{"compound": "Nb₂Cr₂CN(110) surface", "space_group": "P4mm, No. 99", "system": "d_slab = 6.4 Å", "method": "optB88-vdW", "workfunction [eV]": 4.04}
{"compound": "orthorhombic NiGe(001) surface", "system": "d_slab = 5.7 Å", "method": "revPBE", "workfunction [eV]": 4.19}
{"compound": "Mg₄TeSe₃", "space_group": "P4̄3m, No. 215", "method": "DFT (PBE)", "conduction-band effective mass [mₑ]": 0.21}
{"compound": "HfTi₂C₃(101̄0) surface", "space_group": "P3̄m1, No. 164", "system": "d_slab = 5.5 Å", "method": "revPBE", "N(E) within ~0.2 eV of EF [states/eV per atom]": 0.718}
{"compound": "Si₂CGe", "space_group": "R3m, No. 160", "method": "RPBE+SOC", "N(E) within ~0.4 eV of EF [states/eV per atom]": 0.207}
{"compound": "rock-salt InN", "space_group": "Fm-3m", "experiment": "InN (phase not stated): band gap = 0.7 eV (298 K, low doping, approximate)", "method": "hybrid DFT (HSE06)", "computed bandgap [eV]": 0.98}
{"compound": "B₄Sb₃As", "space_group": "P4̄3m, No. 215", "method": "DFT (PBEsol)", "remark": "doubtful: it includes the strain energy of another functional's geometry", "enthalpy of mixing ΔH_mix from the F4̄3m end members BAs and BSb [meV/atom]": 42.52}
{"compound": "breithauptite (NiSb)", "space_group": "P63/mmc", "system": "(11-20) surface, 7.8 Å film", "method": "r²SCAN+rVV10", "N(E) within ~0.4 eV of EF [states/eV per atom]": 0.547}
{"compound": "Pt3NiAl4", "space_group": "R3", "system": "neutral Al vacancy (next to 6 Al, 2 Ni and 5 Pt), under -0.5% of biaxial strain in the (0001) plane ({111} on the underlying cubic axes), 32-atom cell", "method": "DFT (PBEsol)", "average outward displacement of the defect's nearest neighbors [Å]": -0.024, "maximum host-atom displacement [Å]": 0.063}
{"compound": "Sn₂TeSSe₂", "space_group": "P2/m, No. 10", "method": "PBEsol+D3(BJ)", "remark": "doubtful: it includes the strain energy of another functional's geometry", "formation energy from the elements [eV atom⁻¹]": -0.32}
{"compound": "Mg₂Si(110) surface", "space_group": "Fm3̄m, No. 225", "system": "d_slab = 4.5 Å", "method": "DFT (r2SCAN)", "mean nearest-neighbour (NN) spacing [Å]": 2.667, "slab thickness d between the centres of the outermost atoms [Å]": 2.135, "minimum nearest-neighbour distance [Å]": 2.667}
{"compound": "Mg3La", "space_group": "Fm-3m", "experiment": "a = 7.494 Å (BiF3 type)", "method": "DFT (PBEsol)", "lattice parameter a [Å]": 7.426, "crystal density [g/cc]": 3.436, "mean nearest-neighbour (NN) spacing [Å]": 3.215, "mean bond length at the Mg site for 8-fold coordination [Å]": 3.215}
{"compound": "GaAl4PAs4", "space_group": "R3m", "system": "neutral As vacancy (site 2 of 4), 40-atom cell, from the pure elements", "method": "r²SCAN+D3(BJ)", "remark": "doubtful: it includes the strain energy of another functional's geometry", "E_form [eV]": 3.93}
{"compound": "MoTeSe", "space_group": "C2/m, No. 12", "system": "two-dimensional structure, 1 layer thick", "method": "HSE06@PBE", "electron affinity [eV]": 3.35}
{"compound": "Mg₄ZnO₅(001) surface", "space_group": "Immm, No. 71", "system": "d_slab = 14.8 Å", "method": "DFT (PBE)", "remark": "doubtful: it includes the strain energy of another functional's geometry", "surface energy γ [J/m²]": 2.14}
{"compound": "LiAlO2", "space_group": "P41212", "system": "(001) surface, 14.1 Å film", "method": "DFT (LDA)", "computed bandgap [eV]": 3.87}
{"compound": "InAlP₂(100) surface", "space_group": "P4̄m2, No. 115", "system": "d_slab = 18.0 Å", "method": "PET-OMat-S+D3(BJ) (machine-learned potential)", "surface energy γ [J/m²]": 0.95}
{"compound": "NiCuAl₂", "space_group": "Cm, No. 8", "method": "optB86b-vdW", "remark": "doubtful: it includes the strain energy of another functional's geometry", "formation energy from the elements [eV atom⁻¹]": -0.39}
{"compound": "NbWMo₂S₈", "space_group": "Pmm2, No. 25", "system": "neutral S monovacancy (site 1 of 4), 24-atom simulation cell", "method": "PBE+D3(BJ)", "N(E) within ~0.4 eV of EF [states/eV per atom]": 0.325}
{"compound": "BaSrZr₂O₆", "space_group": "Fm3̄m, No. 225", "method": "DFT (r2SCAN)", "conduction-band effective mass [mₑ]": 0.51}
{"compound": "CoNiGeSi(100) surface", "space_group": "P2₁, No. 4", "system": "d_slab = 9.2 Å", "method": "SevenNet-0 (machine-learned potential)", "surface energy γ [J/m²]": 0.93}
{"compound": "AgAl6", "space_group": "C2/m", "system": "neutral Ag vacancy, 28-atom cell, Al-rich", "method": "DFT (r2SCAN)", "remark": "doubtful: it includes the strain energy of another functional's geometry", "E_form [eV]": 0.89}
{"compound": "Li2HfVO4", "space_group": "P4/mmm", "system": "Ag substituting for Li, 12.5% Ag", "method": "DFT (PBEsol)", "N(E) within ~0.4 eV of EF [states/eV per atom]": 0.260, "degree of spin polarisation around EF [%]": 50.40, "net spin magnetisation per cell [μB]": 8.103, "largest local spin magnetic moment μ_spin [μB]": 1.827}
{"compound": "Hf₂ZrS₂Se₄", "space_group": "Cm, No. 8", "method": "r²SCAN+D3(BJ)", "mh* (harmonic average over directions) [mₑ]": 0.366}